* OH-terminated amorphous SiO2 (4.1 OH nm⁻²), band of the O-H stretch of OH bonded to Si (one mode per cell) at the reacting site after the step O-H* + O-HfI3* → (O)2HfI2* + HI (earlier: HfI4 binds at O-H and loses I as HI), cell area 1.5 nm²: PBEsol (remark: not checked against measurements; one small patch, and a learned potential made the glass; the product may have lower forms; rough, from few k-points) sum of the two in-plane components of the infrared intensity per cell 520 km/mol